Simulation summary

formula & space group & case & method & remark & E$_f$ [eV] \\
\hline
TaTiSiGe & Pmm2, No. 25 & neutral silicon vacancy (V$_{Si}$) (8-fold site), 32-atom cell, from the pure elements & DFT (PBE) & doubtful: it includes the strain energy of another functional's geometry & 1.85 \\
Nb$_3$ZrB$_8$ & P6/mmm, No. 191 & neutral antisite zirconium on the niobium sublattice (Zr$_{Nb}$), 24-atom cell, from the pure elements & DFT (PBE) & - & -0.82 \\
In$_3$P$_2$As & P3m1, No. 156 & neutral arsenic vacancy (V$_{As}$), 24-atom cell, from the pure elements & PET-OMat-S (machine-learned potential) & - & 2.08 \\
ordered Ge$_{0.5}$Si$_{2.5}$N$_4$ & R$\bar{3}$m, No. 166 & neutral antisite germanium on the silicon sublattice (Ge$_{Si}$) (4-fold site), 28-atom cell, from the pure elements & SevenNet-l3i5 (machine-learned potential) & - & 2.18 \\
SrPbTi2O6 & Pmm2 & neutral O interstitial, 30-atom cell, from the pure elements & SCAN & doubtful: it includes the strain energy of another functional's geometry & 0.92 \\
AlFe$_2$BiO$_6$ & R3, No. 146 & neutral bismuth vacancy (V$_{Bi}$), 40-atom cell, from the pure elements & r2SCAN+rVV10 & doubtful: it includes the strain energy of another functional's geometry & 3.85 \\
ordered Sn$_{0.125}$Ge$_{0.875}$ & P$\bar{4}$3m, No. 215 & neutral tin vacancy (V$_{Sn}$), 32-atom cell, Ge-rich & DFT (r2SCAN) & doubtful: it includes the strain energy of another functional's geometry & 3.59 \\
Ta$_2$ZrC$_3$ & P$\bar{3}$m1, No. 164 & neutral carbon vacancy (V$_{C}$) (next to 3 Ta and 3 Zr), 24-atom cell, from the pure elements & DFT (PBEsol) & - & 1.12 \\
ReMo$_3$S$_8$ & Pmm2, No. 25 & neutral antisite sulfur on the molybdenum sublattice (S$_{Mo}$) (site 3 of 3), 24-atom cell, from the pure elements & PBE+rVV10L & doubtful: it includes the strain energy of another functional's geometry & 5.89 \\
Ag2NiSn & P4/nmm & neutral Ag-on-Sn antisite, 32-atom cell, from the pure elements & DFT (PBEsol) & doubtful & 0.58 \\
ilmenite-type TaLiO$_3$ & - & neutral oxygen self-interstitial (O$_{i}$), 40-atom cell, from the pure elements & DFT (PBE) & - & 1.20 \\
hcp Ir & P6$_3$/mmc, No. 194 & neutral iridium self-interstitial (Ir$_{i}$), 36-atom cell, from the pure elements & GFN1-xTB (tight binding) & - & 3.34 \\